DFT results

Ge3C in Imm2 was studied in DFT-PBEsol, where its mean atomic volume equals 17.0 Å^3/atom.
Within r²SCAN+D3(BJ)-ATM, SrCuInSe3 in P2_1/m is found to have a mean atomic volume of 24.2 Å^3/atom.